Simulation summary

r²SCAN+rVV10 predicts that MnSc2Se4 (Cmmm) has a ΔEf of -1.6 eV/atom.

PBE predicts that NiHfTa2O8 (P2) has an energy relative to competing phases of 55 meV per atom and a crystal binding energy relative to isolated atoms of 6.97 eV/atom.

r²SCAN+rVV10 predicts that RaMg2Bi2 (P-3m1) has a cell volume per atom of 35 Å³/atom.

r2SCAN gives Sr3LaP3 (Cc) a cell volume per atom of 28 Å³/atom.